Computed values

crystal  space group  functional  remark  energy of mixing from VWB2 and VWC2 in the Amm2 structure [meV/atom]
monoclinic VWBC  Pm, monoclinic  RPA@r²SCAN  doubtful: the cell and its end members may not have kept one structure  271.6